Simulation summary

Pt3Ni, thin (100)-oriented layer, thickness ≈ 8 Å by GGA-PBEsol -> vacuum work function 5.56 eV
BaMg5Au2 (Immm), (010) surface, 12.4 Å film by MVS -> vacuum work function 3.09 eV
Ca2LaAg2Ge2 (R-3m), (11-20) surface, 4.6 Å film by HSE -> vacuum work function 3.05 eV
Pt2NiCu3 (C2/m), (100) surface, 11.7 Å film by GAM -> vacuum work function 4.67 eV